Computed values

When a free-standing (-111) slab of monoclinic (P21/c) ZrO2 with 6 cation layers (with 2 H2O taken up on each face, doped with 1 Al for Zr and 1 interstitial H per 44 Å² cell, dopants in the second cation layer) is calculated with one-shot HSE06 on r2SCAN+rVV10 orbitals and geometries (remark: the same calculation in r2SCAN+rVV10 missed its lab check), the Al segregation energy with respect to the middle of the slab (negative values favor segregation) is -0.064 eV per Al.